[r2SCAN] Y8C3OS3 (R-3m): main component V_zz of the EFG tensor at S = -1.74 ×10²¹ V/m², sulfur electric field gradient (EFG) asymmetry parameter = 0.55, size of the S NMR quadrupolar coupling C_Q = 2.91 MHz, position of the highest-frequency peak in the sulfur NQR spectrum = 1.53 MHz
[r2SCAN] HfFeRh4Zn2 (P4/mmm): 5d-projected electron count per Hf site in the occupied bands = 3.0, band center ε_5d − E_F of occupied Hf states = -3.11 eV, 3d-projected electron count per Fe site in the occupied bands = 6.4, band center ε_3d − E_F of occupied Fe states = -3.66 eV, 4d-projected electron count per Rh site in the occupied bands = 8.5, band center ε_4d − E_F of occupied Rh states = -2.55 eV
[r2SCAN] Sc₄ZrCo₅ (P4/mmm, #123): magnetization = 0.13 T, P(E_F) = 31 %
[r2SCAN] Mg₄Sn₅ (I4/mmm, #139): mean Bader atomic volume of magnesium = 8.8 Å^3, mean Bader atomic volume of tin = 36.5 Å^3
[r2SCAN+rVV10] C6H5N5 (Cc): hole effective mass at 5 degrees from the crystallographic c direction = 2.8 m_0, hole effective mass along [010] = 17 m_0, hole effective mass at 5° from the normal to the bc plane = 33 m_0
[r2SCAN+rVV10] La₈SiAs₅ (I-4, #82): band center ε_4s − E_F of occupied As states = -10.60 eV, 4p-projected electron count per As site in the occupied bands = 3.7, band center ε_4p − E_F of occupied As states = -2.73 eV
[r2SCAN] YPt₂ZnGa₂ (P-3m1, #164): unscreened Drude plasma frequency ħω_p = 6.05 eV, unscreened plasma energy (minimum over polarisation directions) = 4.62 eV, lowest volume plasmon energy E_p = 14.50 eV, negative of the ratio of the real to the imaginary part of the permittivity at 633 nm = 0.81, opaque-surface solar absorptance α_sol = 34 %, fraction of daylight transmitted by a 10-nm-thick film = 42 %
[r2SCAN+rVV10 shifted to the HSE06 gap] C₁₀H₁₀F₆O (P-1, #2): direct absorption onset at α = 1 μm⁻¹ = 5.53 eV, calculated offset of the absorption onset above the band gap = 0.11 eV, direct absorption onset at α = 10 μm⁻¹ = 6.02 eV, optical absorption coefficient for vertical transitions at a wavelength of 589 nm = 0.00 per μm, theoretical maximum power conversion efficiency of a 0.5 μm thick solar cell from direct absorption = 0.0 %